Calculated properties

| compound | space group | system | method | remark | result |
|---|---|---|---|---|---|
| molybdenite (molybdenum disulfide) | P63/mmc | H(i)–F(S) complex, 2H polytype, at the measured lattice, charge 0, atom: S with 3 Mo at 2.39 to 2.41 Å, 3.7 Å from the defect | HSE06 ΔSCF on r²SCAN geometries | such values missed their lab check, which had only other elements | change in sulfur 2p binding energy from its perfect-crystal value -0.14 eV |
| monoclinic hafnium oxide | - | H(i)–S(O) complex, charge -1, on the O site with 3 Hf at 2.04 to 2.14 Å, atom: S with 5 Hf at 2.38 to 3.14 Å and 9 O at 2.62 to 3.07 Å, part of the defect | r²SCAN ΔSCF | such values missed their lab check, which had only other elements | ΔEB(S 2p) relative to S_O (q = 0) -0.20 eV; initial-state S 2p binding-energy shift with respect to the S_O defect with charge 0 -0.14 eV; S 2p XPS shift due to final-state effects (referenced to sulfur substituting for oxygen in the 0 charge state) -0.06 eV |
| monoclinic gallium oxide | - | V(O)–S(O) complex, charge +2, on the O site with 4 Ga at 1.87 to 2.07 Å and the O site with 3 Ga at 1.84 to 1.94 Å, atom: S with 4 Ga at 2.23 to 2.85 Å and 4 O at 2.81 to 2.85 Å, part of the defect | PBEsol ΔSCF on r²SCAN geometries | such values missed their lab check, which had only other elements | ΔEB(S 2p) relative to S_O (q = 0) 0.91 eV |
| h-BN on monolayer MoS2 | - | S atom (bonded to 3 Mo at 2.39 Å; 1.5 Å into the monolayer MoS2 from the interface) in a stack | r²SCAN ΔSCF on HSE06+D3(BJ) geometries | atoms' shifts narrowly missed their lab check; one small model of the interface | core-level S 2p binding-energy shift (relative to the mean line inside the monolayer MoS2) 0.00 eV |
| zincblende GeSi | F-43m | S(Si) defect, an ordered alloy, charge +2, atom: S with 4 Ge at 2.50 to 2.52 Å, part of the defect | r²SCAN ΔSCF | such values missed their lab check, which had only other elements; one k-point can split like atoms by about 0.3 eV; less sure, as charge may have moved towards the hole | ΔEB(S 2p) relative to S_Si (q = 0) 1.28 eV; S 2p XPS shift due to final-state effects (referenced to sulfur substituting for silicon in the 0 charge state) 0.01 eV |
| silicon (Si) | - | S(Si)–C(Si) complex, charge 0, atom: S with 3 Si at 2.30 to 2.31 Å, part of the defect | PBEsol ΔSCF on r²SCAN geometries | such values missed their lab check, which had only other elements; one k-point can split like atoms by about 0.3 eV; less sure, as charge may have moved towards the hole | ΔEB(S 2p) relative to S_Si (q = 0) 0.06 eV |
| zinc oxide (ZnO) | - | S(O)–Na(Zn) complex, charge +3, atom: S with 2 O at 1.63 Å, 1 Zn at 2.38 Å and 1 Na at 2.65 Å, part of the defect | HSE06 ΔSCF on r²SCAN geometries | such values missed their lab check, which had only other elements | ΔEB(S 2p) relative to S_O (q = 0) 5.33 eV |
| alpha-quartz SiO2 | P3221 | S on O's site next to interstitial O, charge 0, atom: S with 1 O at 1.69 Å and 1 Si at 2.07 Å, part of the defect | HSE06 ΔSCF on r²SCAN geometries | such values missed their lab check, which had only other elements | ΔEB(S 2p) relative to S_O (q = 0) 1.28 eV |
| 2H-tungsten disulfide | P63/mmc | H(i) defect, 2H polytype, at the measured lattice, charge -1, atom: S with 1 H at 1.47 Å and 3 W at 2.42 to 2.71 Å, 1.5 Å from the defect | HSE06 ΔSCF on r²SCAN geometries | such values missed their lab check, which had only other elements | change in sulfur 2p binding energy from its perfect-crystal value -0.15 eV |
| 4H-SiC | P63mc | S on Si's site, 4H polytype, charge +2, on the Si site with 4 C at 1.88 to 1.89 Å, atom: S with 4 C at 1.80 Å, part of the defect | PBEsol ΔSCF on r²SCAN geometries | such values missed their lab check, which had only other elements | ΔEB(S 2p) relative to S_C (q = +2) 3.00 eV |
| germanium (Ge) | - | O(i)–S(Ge) complex, at the measured lattice, charge 0, atom: S with 3 Ge at 2.32 to 2.41 Å and 1 O at 2.91 Å, part of the defect | PBEsol ΔSCF on r²SCAN geometries | such values missed their lab check, which had only other elements; one k-point can split like atoms by about 0.3 eV; less sure, as charge may have moved towards the hole | ΔEB(S 2p) relative to S_Ge (q = 0) -0.14 eV |
| bixbyite indium oxide | - | S(O) defect, charge +2, atom: S with 1 O at 1.68 Å and 3 In at 2.37 to 2.63 Å, part of the defect | r²SCAN ΔSCF | such values missed their lab check, which had only other elements | ΔEB(S 2p) relative to S_O (q = 0) 2.91 eV; initial-state S 2p binding-energy shift with respect to the S_O defect with charge 0 2.79 eV; S 2p XPS shift due to final-state effects (referenced to sulfur substituting for oxygen in the 0 charge state) 0.12 eV |